First-principles data

Q: What does r2SCAN+rVV10 give for F-43m GaSb(110) on I-42d CuAlTe2(110) (remark: this method missed its lab check)?
A: The conduction offset (film less substrate) is -0.86 eV.

Task: estimate the r2SCAN+rVV10 with HSE06 band edges result for GaSb(110) with a CuGaTe2(110) overlayer (remark: this method missed its lab check).
Answer: conduction offset (film less substrate) 0.23 eV